Calculated properties

Task: estimate the PBEsol result for rhombohedral ScGe2Te2 [R-3m, no. 166].
Answer: bulk elastic modulus 35 GPa

Q: What does r²SCAN give for tetragonal NaTi2W4Bi2 intermetallic [I4/mmm, no. 139]?
A: The bulk elastic modulus is 92 GPa.

Q: What does r²SCAN give for KHf3TaSb2S12 [P2]?
A: The bulk elastic modulus is 20 GPa.

Task: estimate the r²SCAN result for InAsO4 [Pbcn].
Answer: bulk elastic modulus 186 GPa

Q: What does r²SCAN+rVV10 give for orthorhombic AgTaF8 (silver tantalum fluoride) [Cmcm, no. 63]?
A: The bulk elastic modulus is 35 GPa.

Task: estimate the r²SCAN+U result for triclinic Sc2VO5 (scandium vanadium oxide) [P1, no. 1].
Answer: bulk elastic modulus 183 GPa

Q: What does r²SCAN+rVV10 give for triclinic LiVO2(OH)2 [P1, no. 1]?
A: The bulk elastic modulus is 37 GPa.

Q: What does r²SCAN give for trigonal Co2PdO4 (cobalt palladium oxide) [P-3m1, no. 164]?
A: The bulk elastic modulus is 91 GPa.

Task: estimate the r²SCAN+rVV10 result for tetragonal ordered Cd0.5Zn0.5S [I-42d, no. 122].
Answer: bulk elastic modulus 72 GPa

Q: What does r²SCAN give for cubic PaIrSn intermetallic [F-43m, no. 216]?
A: The bulk elastic modulus is 148 GPa.

Q: What does r²SCAN give for orthorhombic LaCo5Si3 (lanthanum cobalt silicide) [Cmcm, no. 63]?
A: The bulk elastic modulus is 145 GPa.

Task: estimate the r²SCAN+U+rVV10 result for orthorhombic CrOF [Pmmn, no. 59].
Answer: bulk elastic modulus 84 GPa

Task: estimate the r²SCAN+rVV10 result for monoclinic AgCd2InS4 (silver cadmium indium sulfide) [Cm, no. 8].
Answer: bulk elastic modulus 59 GPa

Q: What does r²SCAN+rVV10 give for InGaTeO6 [P42nm]?
A: The bulk elastic modulus is 203 GPa.

Task: estimate the r²SCAN result for monoclinic Ba3Y2Zr2Si16N28 [Pm, no. 6].
Answer: bulk elastic modulus 196 GPa

Task: estimate the r²SCAN result for BaAg5 [P6/mmm].
Answer: bulk elastic modulus 62 GPa

Q: What does r²SCAN give for orthorhombic La3AlO6 (lanthanum aluminum oxide) [Cmc21, no. 36]?
A: The bulk elastic modulus is 125 GPa.

Task: estimate the r²SCAN result for Ag2Au3Sc5O10 [C2/m].
Answer: bulk elastic modulus 143 GPa

Q: What does PBEsol give for orthorhombic Ca2NiSi3 (calcium nickel silicide) [Fmmm, no. 69]?
A: The bulk elastic modulus is 76 GPa.

Task: estimate the r²SCAN result for rhombohedral ordered Mg0.5Zn0.5SiO3 [R3, no. 146].
Answer: bulk elastic modulus 211 GPa

Q: What does r²SCAN+rVV10 give for hexagonal KNbW6S14 (potassium niobium tungsten sulfide) [P-6, no. 174]?
A: The bulk elastic modulus is 37 GPa.

Task: estimate the r²SCAN result for BaSn(PO4)2 [C2/m].
Answer: bulk elastic modulus 68 GPa

Task: estimate the r²SCAN result for cubic Ni16Si31B [I-43m, no. 217].
Answer: bulk elastic modulus 166 GPa

Q: What does r²SCAN give for tetragonal KMn5Ge3 (potassium manganese germanide) [I4/mmm, no. 139]?
A: The bulk elastic modulus is 39 GPa.